First-principles data

When a surface F atom (bonded to 2 Al; 0.5 Å below the adsorbate-free surface's top heavy atom) beside reacted CF2 (split into C (on Al and N) and 2 × F (on Al)) on AlN(0001) surface with three F atoms per four surface Al atoms (θ = 1.00 nm⁻²) is calculated with PBEsol ΔSCF on r2SCAN+rVV10 geometries (remark: its lab check passed, but had no case like this; the slab has an unscreened polarization field; the slab's own field lowers the top's lines by roughly 0.55 eV against the substrate's; other products may be lower), the core-level F 1s binding energy (from the vacuum level of the adsorbate-free surface, calibrated to one measured line) is 692.14 eV.